First-principles data

With DFT-PBE, we obtain for In8N7As in Cm (+2% (100) biaxial strain) a longest distance from As to its first shell of neighbours of 2.596 Å and a strain normal to the (100) plane of -1.511 %.

Calculations on Mg3PAs in Cmme with DFT-PBE yield a longest distance from As to its first shell of neighbours of 2.701 Å.

Calculations on ordered GaAs0.625Sb0.375 in Cm (+0.5% uniaxial strain parallel to [001]) with DFT-PBE yield a longest distance from As to its first shell of neighbours of 2.561 Å and a mean transverse strain of -0.111 %.

With DFT-r2SCAN, we obtain for GaAl2B2As5 in Imm2 (-1% uniaxial strain along [100]) a longest distance from As to its first shell of neighbours of 2.408 Å and a mean transverse strain of 0.185 %.

Calculations on AsPN2Cl4 in Cm (+1.5% uniaxial strain parallel to [010]) with PBE+D3(BJ) yield a longest distance from As to its first shell of neighbours of 1.753 Å and a mean transverse strain of -0.007 %.

Calculations on Al7P3As4 in C2 (+1% (001) biaxial strain) with DFT-PBE yield a longest distance from As to its first shell of neighbours of 2.493 Å and a strain normal to the (001) plane of -0.753 %.

Calculations on GaAlAsP in Pmm2 (+2.4% (010) biaxial strain) with DFT-r2SCAN yield a longest distance from As to its first shell of neighbours of 2.483 Å and a strain normal to the (010) plane of -1.163 %.

Calculations on VCr2As2I2 in C2/m (+2% (001) biaxial strain) with DFT-PBEsol yield a longest distance from As to its first shell of neighbours of 2.517 Å and a strain normal to the (001) plane of -2.338 %.